compound & symmetry & functional & ρλ product along the least favorable axis [×10⁻¹⁶ Ω m²] \\
\hline
hexagonal ZnTa$_{4}$GeC$_{2}$ & No. 187 & r²SCAN & 23.0 \\
tetragonal AuAgSr$_{4}$ & No. 123 & r²SCAN & 26.8 \\